compound & case & functional & remark & equilibrium charge state for E$_{F}$ = E$_{VBM}$ of a-In$_{3}$GaZn$_{2}$O$_{8}$ [e] & stable charge state with the Fermi level at the conduction band minimum of a-In$_{3}$GaZn$_{2}$O$_{8}$ [e] \\
\hline
Zn_Hf near the a-HfO$_{2}$/a-In$_{3}$GaZn$_{2}$O$_{8}$ interface & d = 5.8 Å from interface 2 into a-HfO$_{2}$, local coordination 6 × O & HSE06 hybrid DFT & one site in one model; shallow levels aren't counted & 0.00 & -2 \\
O vacancy with added H near the amorphous Al$_{2}$O$_{3}$/amorphous In$_{3}$GaZn$_{2}$O$_{8}$ interface & z = 0.6 Å into amorphous In$_{3}$GaZn$_{2}$O$_{8}$, with z = 0 at interface 2 & HISS & one site in one model; shallow levels aren't counted; the passivant doesn't stay bonded at the defect & 3 & 1 \\